{"compound": "GeSe2", "space_group": "I-42d", "system": "uniaxially strained by +3% along [001]", "method": "DFT-PBE", "average strain perpendicular to the loading direction [%]": -1.635}
{"compound": "InGa2Sb3", "space_group": "P3m1", "method": "SCAN", "calculated band gap Eg [eV]": 0.00}
{"compound": "Ca2CdCuS4", "space_group": "P4/mmm", "method": "DFT (LDA)", "frequency of the lowest Γ-point optical mode (negative values denote imaginary frequencies) [cm^-1]": -113.3}
{"compound": "NaCdBO3", "space_group": "C2/c", "system": "on the lattice of NaMgBO3", "method": "DFT-r2SCAN", "CBM effective mass [m_0]": 0.47}